Computed values

ZnAgYLa(110) surface (F$\bar{4}$3m), thickness t = 10.3 Å by HSEsol => work function 3.22 eV
Sn$_{3}$HfO$_{8}$ (P2), N atom occupying an O lattice site (site 4 of 4), 1 out of 16 by r²SCAN => lattice constant a 4.785 Å, lattice constant b 5.780 Å, lattice constant c 5.255 Å, mean distance from the doped site to its 3 nearest neighbours 2.116 Å, change in volume per atom 1.114 %
Sn$_{2}$Zn$_{3}$Pt$_{2}$ (P6$_{3}$/mmc), neutral Zn self-interstitial, supercell size: 42 atoms, reference: pure elements by GGA-PBEsol (remark: doubtful) => defect formation energy 1.04 eV
AuNaC$_{2}$(110) surface (P4/mmm), thickness t = 13.1 Å by LDA => surface energy 0.25 J/m²
L12 Cu$_{3}$Au, Co atom occupying an Au lattice site, 1 out of 8 by GAM => density of states within about 0.4 eV of the Fermi level 0.355 states/eV per atom, spin polarisation near the Fermi level -19.57 %, largest spin moment on one atom 1.700 μB
Ag$_{2}$SrTe$_{2}$(10$\bar{1}$1) surface (P$\bar{3}$m1), thickness t = 10.6 Å by HISS => ionization potential 5.03 eV
ordered In$_{0.5}$Ga$_{0.5}$S$_{0.75}$Te$_{0.25}$ (Pm), neutral In self-interstitial, supercell size: 32 atoms, reference: pure elements by PET-OMAD-S (machine-learned potential) => defect formation energy 1.44 eV
BiZr$_{2}$Sc$_{2}$As (I4mm), Pb atom occupying a Bi lattice site, 1 out of 5 by GGA-PBEsol => density of states within about 0.4 eV of the Fermi level 0.843 states/eV per atom
Cs2NaFeBr6 (I4/mmm), neutral He interstitial, 30-atom cell by r²SCAN (remark: not the ground state; doubtful) => net spin moment of the cell 15 μB, largest spin moment on one atom 4.009 μB
ScIrGa2, (110) film, about 8 Å thick (on the ordered crystal's own axes), with Y for the outermost Sc by GGA-PBEsol => work function 3.09 eV
MgCaS$_{2}$, film with its surfaces parallel to the (001) planes, film thickness ~8 Å, plane indexed on the ordered lattice, Cu replacing the outermost Mg atoms by GGA-PBEsol => mean distance to the nearest neighbour 2.470 Å, height between the outermost atoms 5.445 Å, distance from a replaced site to the nearest atom of the rest of the film 2.322 Å
Sn$_{2}$Pb$_{3}$Se$_{4}$Te(11$\bar{2}$0) surface (R3m), thickness t = 8.6 Å by HSE => theoretical smallest direct gap 1.441 eV